Computed values

BaSrTe2O8 (space group R-3)
functional: DFT-r2SCAN
mean electron effective mass: 0.51 m_e

rutile SnO2 (space group P42/mnm), +3% shear strain between [100] and [001]
functional: DFT-r2SCAN
mean distance to the nearest neighbour: 2.058 Å
shortest distance from Sn to its first shell of neighbours: 2.058 Å
longest distance from Sn to its first shell of neighbours: 2.082 Å

tetragonal Al2GaAuCa (space group I4mm)
functional: MS2
volume: 19.8 Å³/atom

trigonal Al2Fe7 (space group P-3m1), +1.2% biaxial strain in the (0001) plane
functional: r2SCAN+rVV10
net magnetic moment: 1.93 μB/atom

cubic RuYNaH6 (space group F-43m), -2.4% biaxial strain in the (111) plane
functional: DFT-HSE06
computed band gap: 3.99 eV

monoclinic ordered YScSe1.5S0.5 (space group Pm)
functional: DFT-PBEsol
bulk modulus: 91 GPa

tetragonal ZrSc2Mg (space group P4mm)
functional: DFT-HSE06
remark: doubtful: it includes the strain energy of another functional's geometry
formation energy: 0.00 eV/atom

SnS2 (space group R-3m), +1.6% biaxial strain in the (0001) plane, other dimensions held
functional: N12-SX
computed band gap: 2.23 eV
experiment: unstrained SnS2 (berndtite, P-3m1): band gap = 2.1 eV